formula & case & functional & remark & ΔE$_B$(Co 2p3/2) relative to the substrate line [eV] \\
\hline
uncovered (0001) face of cobalt & surface Co atom (bonded to 9 Co, and to C of the adsorbate; 0.1 Å above the adsorbate-free surface's top heavy atom; one of 5 alike) beside the adsorbed product of the step Ru(dmbd)(CO)3 → Ru(dmbd)(CO)2* + CO* (dmbd = 2,3-dimethylbutadiene), adsorption density 1.19 nm⁻² & RPBE ΔSCF on r2SCAN+rVV10 geometries & its lab check passed, but had no case like this; the product may have lower forms; about the mean of a spin-split line & -0.11 \\